formula, symmetry, method, remark, magnetic moment [μB/atom]
orthorhombic K2Pt(CN)4, "Pccn, #56", DFT-HSE06, -, 0.00
Sr4SbAsO, I4mm, DFT-r2SCAN, -, 0.00
orthorhombic Ag2SiO3, "Cmc21, #36", DFT-r2SCAN, -, 0.00
tetragonal Sr2PtN2, "I4/mmm, #139", DFT-r2SCAN, -, 0.00
GaSbO4, Cmmm, r2SCANh, -, 0.00
triclinic RaZr6O13, "P-1, #2", r2SCANh, -, 0.00
Li2PbGeS4, I-42m, DFT-HSE06, -, 0.00
orthorhombic Ta3BN2, "Immm, #71", DFT-r2SCAN, -, 0.00
monoclinic Cu2ZnGeTe3Se, "Cm, #8", r2SCAN+rVV10, -, 0.00
α-VIr, -, DFT-r2SCAN, the magnetic order is undecided, 0.00
triclinic CdIn3AsTe4, "P1, #1", DFT-HSE06, -, 0.00
Li5Ni3N3, P-62m, DFT-r2SCAN, -, 0.00
orthorhombic SrSc2Te4, "Pnma, #62", r2SCANh, -, 0.00
cubic Bi3In5Se12, "Ia-3d, #230", HSE06+D3, -, 0.00
Sr2Au3As, Fmmm, DFT-r2SCAN, -, 0.00
hexagonal Mg3BN3, -, DFT-r2SCAN, -, 0.00
monoclinic Sn2MoO6, "P21/c, #14", DFT-HSE06, -, 0.00
CaCuGa4, Cmcm, DFT-r2SCAN, -, 0.00
Bi2MgSnO6, P21/c, DFT-r2SCAN, -, 0.00
Li2SiS3, Cmc21, HSE06+D3, -, 0.00
tetragonal La2SnTe, "I41/amd, #141", DFT-HSE06, -, 0.00
tetragonal MgPd7Au4, "P4/mmm, #123", DFT-r2SCAN, the magnetic order is undecided, 0.03
tetragonal Ti2CN, "P4/mmm, #123", DFT-r2SCAN, -, 0.00
rock salt CaO, "Fm-3m, #225", r2SCAN0, -, 0.00
wurtz-stannite Cu2MgSiS4, -, r2SCANh, -, 0.00
LiHf3Se6, P-31m, r2SCAN+rVV10, -, 0.00
rhombohedral La2TeBr2, "R-3m, #166", r2SCAN+rVV10, -, 0.00
tetragonal Na2ZnSiTe4, "I-4, #82", DFT-r2SCAN, -, 0.00
cubic NaB6, "Pm-3m, #221", DFT-PBEsol, -, 0.00
Zr3Sn4Sb2, C2, DFT-r2SCAN, -, 0.00
La3Ni2Ga3, C2/m, DFT-r2SCAN, -, 0.00
MgCdTeS, R3m, r2SCAN+rVV10, -, 0.00